Q: What does r²SCAN+rVV10 give for the reaction O-H* + SiH3(NiPr2) → O-SiH3* + HNiPr2 (SiH3(NiPr2) = (diisopropylamino)silane) on amorphous SiO2 with 4.1 OH/nm² (1.45 nm² cell) (remark: this method missed its lab check on barriers; one patch of a glass that a learned potential made; the reference surface relaxed to a lower form; the slab has a lower form)?
A: The E_TS − E_IS, with the adsorbed state as initial state (IS) is 0.22 eV and the apparent barrier (transition state vs. separated reactants) is -0.88 eV.

Q: What does RPBE//r²SCAN+rVV10 give for the etch step (*Si)3SiBr + HBr(g) → (*Si)2SiBr2 + *SiH (HBr breaking the Si-Si back bond) on Si(111), with one H on each top Si atom (1.15 nm² cell) (remark: r2SCAN+rVV10 missed its lab check on barriers; a higher saddle may lie on the way; a lower path may exist; other bonds change too)?
A: The E(TS) − E(adsorbed reactants) is 2.26 eV, the E(TS) − E(separated reactants) is 2.29 eV and the reverse activation barrier measured from an intermediate state is 1.56 eV.